Calculated properties

Calculations on double perovskite barium indium tantalate(210) with r2SCAN yield a surface energy of 1.38 J/m2. With r2SCAN, we obtain for Al2O8Sr4 (space group P2_1/c) a D_calc of 4.29 g/cm^3, a formation energy with respect to competing phases of 106 meV/atom and a cohesive energy (E_coh) of 5.52 eV per atom. Calculations on YBCO-124 (Ba2YCu4O8) with r2SCAN yield a computed bandgap of 0.00 eV. Calculations on Sb_Sn in ordered BeSnAs1.5P0.5 (space group C2) with the study of a defect in HSE06 (with r2SCAN's lattice and size correction) yield a defect acceptor ionization energy EA − EV calculated with HSE06 of 1.27 eV, a distance of the deepest charge transition level from the closer band edge, calculated with HSE06 of 0.34 eV and an ionisation energy of the Sb donor (E_CBM − ED) from HSE06 of 0.34 eV. With r2SCAN, we obtain for Pd3Ta2 (space group I4/mmm) a bulk modulus of 206 GPa. Calculations on TaNbO4 (space group I41/a) with an optimally tuned hybrid with spin-orbit coupling yield a computed bandgap of 1.17 eV. With r2SCAN+rVV10, we obtain for Ag16Cd7Ge8NbTe8Se24 (space group Cm) a D_calc of 5.81 g/cm^3, a formation energy with respect to competing phases of 77 meV/atom, a cohesive energy (E_coh) of 3.15 eV per atom and a DOS at EF of 0.13 per eV per atom. With r2SCAN, we obtain for TiMnGe (space group P-62m) a Wulff shape elongation of 1, a flatness of the equilibrium crystal habit of 1.08, an area-weighted mean surface energy from the Wulff construction of 1.772 J/m2, a 5 nm particle formation energy of -0.369 eV per atom and a sphericity of the Wulff shape of 0.95. Calculations on BiBO3 (bismuth orthoborate) (space group P2_1/c) with HSE06+D3 yield a computed smallest direct gap of 4.47 eV, a computed fundamental gap including spin–orbit effects of 3.99 eV, a D_calc of 6.94 g/cm^3 and a formation energy with respect to competing phases of 16 meV/atom. Calculations on CuTe4V2 (space group Pm) with r2SCAN yield a magnetization M of 0.52 μ_B/atom. With r2SCAN, we obtain for AlSi3Ti2(001) (space group Amm2) a H adsorption energy (r2SCAN) of 0.23 eV. With band alignment in G0W0 (on r2SCAN's bands), we obtain for the (10-12) surface of Ba3SbBO3 (space group P63/mmc) (remark: about 0.8 eV more on a face of like energy) an E_vac − E_VBM (G0W0, lowest-energy surface) of 3.39 eV and a G0W0 electron affinity of 0.41 eV. Calculations on AsKMgO4 (space group R-3) with r2SCAN yield a Wulff shape elongation of 1, a flatness of the equilibrium crystal habit of 3.012, a Wulff area fraction of the main facet family of 62 %, an area-weighted mean surface energy from the Wulff construction of 0.38 J/m2, a 5 nm particle formation energy of -2.096 eV per atom and a sphericity of the Wulff shape of 0.71. With r2SCAN, we obtain for Al4CN2O (space group I-42m) a magnetization M of 0.00 μ_B/atom. With r2SCAN+rVV10, we obtain for O4PbZr(110) (space group P2/c) a surface energy of 1.37 J/m2. With r2SCAN, we obtain for Ga4NiTm (space group Cmcm) a bulk modulus of 102 GPa.